Simulation summary

compound & case & method & result \\
\hline
gaseous ScCp2H⁻ & doublet, anion of: bis(cyclopentadienyl)hydridoscandium & ωB97X-D3(BJ) & Hirshfeld charge on the Sc atom 0.16 e; least positive Hirshfeld charge on one cyclopentadienyl ligand -0.44 e; most positive Hirshfeld charge on one cyclopentadienyl ligand -0.43 e; Hirshfeld charge on the lone H on the central Sc -0.28 e; Hirshfeld spin population on the Sc atom 0.72; Hirshfeld spin population on each cyclopentadienyl ligand 0.14 \\
gaseous Sc(NH2)(NEtMe)2⁺ & doublet, rearranged, cation of: amidobis(ethylmethylamido)scandium & ωB97X-D3(BJ) & Hirshfeld charge on the Sc atom 0.62 e; Hirshfeld spin population on the Sc atom 0.02 \\